Calculated properties

Task: estimate the HSE06 on r2SCAN geometries result for an O atom (bonded to 3 Zn; 2.99 Å from the defect) at interstitial H (charge +1; as a hydroxyl; nearest metals Zn at 2.3 Å, Zn at 2.4 Å, Ga at 2.6 Å, Zn at 2.7 Å and Zn at 3.1 Å) in a-Ga-Zn-O (cation ratio Ga:Zn = 1:2) (remark: such values missed their lab check; a learned potential made the glass; includes a lasting rearrangement of the glass; the sign means little, as η is near 1).
Answer: ¹⁷O NMR quadrupolar coupling parameter C_Q 4.90 MHz

Q: What does LAK on r2SCAN geometries give for an O atom (neighbours Ga at 1.91 Å (which has 5 O), In at 2.19 Å (6 O), In at 2.20 Å (5 O), In at 2.23 Å (5 O); 2.5 Å from the defect) at interstitial H (charge -1; as H on metal; nearest metals In at 1.8 Å, In at 2.2 Å, Zn at 2.8 Å, In at 3.2 Å and Ga at 3.4 Å) in amorphous In-Ga-Zn oxide (In:Ga:Zn = 3:2:1) (remark: such values missed their lab check; a learned potential made the glass; usually not the lowest form at this charge)?
A: The ¹⁷O NMR quadrupolar coupling parameter C_Q is -1.63 MHz and the asymmetry parameter of the nuclear quadrupole interaction is 0.42.

Q: What does r²SCAN give for an O atom (neighbours Ga at 1.81 Å (which has 4 O), In at 2.05 Å (6 O), In at 2.08 Å (6 O); 3.52 Å from the defect) at an O vacancy (charge +2; the missing O was bonded to 2 In and 1 Ga; nearest metals Ga at 1.9 Å, In at 2.5 Å, In at 2.8 Å, In at 3.2 Å and In at 3.6 Å) in a-In-Ga-O (cation ratio In:Ga = 2:1) (remark: such values missed their lab check; a learned potential made the glass; includes a lasting rearrangement of the glass)?
A: The ¹⁷O NMR quadrupolar coupling parameter C_Q is 4.60 MHz and the asymmetry parameter of the nuclear quadrupole interaction is 0.15.

Task: estimate the r²SCAN result for an O atom (neighbours Ga at 1.84 Å (which has 4 O), Ga at 1.86 Å (4 O), Zn at 2.01 Å (4 O); 2.18 Å from the defect) at an O vacancy (charge +2; the missing O was bonded to 2 Ga and 1 Zn; nearest metals Ga at 2.0 Å, Ga at 2.3 Å, Ga at 2.6 Å, Zn at 2.7 Å and In at 3.4 Å) in amorphous multicomponent oxide with In, Ga and Zn cations in a mole ratio of 1:4:1 (remark: such values missed their lab check; a learned potential made the glass; includes a lasting rearrangement of the glass).
Answer: ¹⁷O NMR quadrupolar coupling parameter C_Q 3.82 MHz and asymmetry parameter of the nuclear quadrupole interaction 0.25

Q: What does r²SCAN give for an O atom (bonded to 2 Ga and 1 Zn; 2.88 Å from the defect) at interstitial H (charge -1; as H on metal; nearest metals In at 1.8 Å, Zn at 1.9 Å, Ga at 2.3 Å, In at 2.6 Å and In at 3.5 Å) in amorphous multicomponent oxide with In, Ga and Zn cations in a mole ratio of 2:3:1 (remark: such values missed their lab check; a learned potential made the glass; usually not the lowest form at this charge; includes a lasting rearrangement of the glass)?
A: The ¹⁷O NMR quadrupolar coupling parameter C_Q is 5.54 MHz and the asymmetry parameter of the nuclear quadrupole interaction is 0.76.

Task: estimate the r²SCAN result for an O atom (bonded to 3 Ga; 2.60 Å from the defect) at interstitial H (charge -1; as a hydroxyl; nearest metals Ga at 2.3 Å, In at 2.6 Å, In at 2.7 Å, Ga at 2.7 Å and Ga at 2.7 Å) in a-In-Ga-O (cation ratio In:Ga = 1:1) (remark: such values missed their lab check; a learned potential made the glass; metals trap two of the electrons, and in HSE06 such forms are almost never as stable as charge +1; includes a lasting rearrangement of the glass).
Answer: ¹⁷O NMR quadrupolar coupling parameter C_Q 3.86 MHz and asymmetry parameter of the nuclear quadrupole interaction 0.57

Q: What does HSE06 on r2SCAN geometries give for an O atom (bonded to 3 In and 1 Zn; 2.81 Å from the defect) at interstitial H (charge -1; as a hydroxyl; nearest metals Zn at 2.4 Å, In at 2.5 Å, Zn at 2.8 Å, Zn at 2.8 Å and Zn at 2.9 Å) in a-In-Zn-O (cation ratio In:Zn = 2:1) (remark: such values missed their lab check; a learned potential made the glass; it may ionize in a larger cell; metals trap two of the electrons, and in HSE06 such forms are almost never as stable as charge +1; includes a lasting rearrangement of the glass; the sign means little, as η is near 1)?
A: The ¹⁷O NMR quadrupolar coupling parameter C_Q is 1.86 MHz.

Q: What does r²SCAN give for an O atom (bonded to 4 In; 3.10 Å from the defect) at interstitial H (charge -1; as a hydroxyl; nearest metals In at 2.4 Å, In at 2.6 Å, In at 2.6 Å, In at 2.9 Å and In at 2.9 Å) in a-In2O3 (remark: such values missed their lab check; a learned potential made the glass; it may ionize in a larger cell; metals trap two of the electrons, and in HSE06 such forms are almost never as stable as charge +1; includes a lasting rearrangement of the glass; the sign means little, as η is near 1)?
A: The ¹⁷O NMR quadrupolar coupling parameter C_Q is 1.58 MHz and the asymmetry parameter of the nuclear quadrupole interaction is 0.93.

Task: estimate the r2SCAN with semicore states result for an O atom (bonded to 1 In and 2 Ga at 1.90 to 2.15 Å) in a-In-Ga-O (cation ratio In:Ga = 1:2) (melt-quench model no. 5, without defects) (remark: such values missed their lab check; a learned potential made the glass).
Answer: ¹⁷O NMR quadrupolar coupling parameter C_Q 3.09 MHz

Task: estimate the LAK on r2SCAN geometries result for an O atom (bonded to 2 Ga and 1 Zn; 2.98 Å from the defect) at an O vacancy (charge +2; the missing O was bonded to 1 Ga and 2 Zn; nearest metals Ga at 2.3 Å, Zn at 2.4 Å, Zn at 2.9 Å, Ga at 2.9 Å and Ga at 3.1 Å) in amorphous Ga-Zn oxide (Ga:Zn = 1:1) (remark: such values missed their lab check; a learned potential made the glass).
Answer: ¹⁷O NMR quadrupolar coupling parameter C_Q 4.50 MHz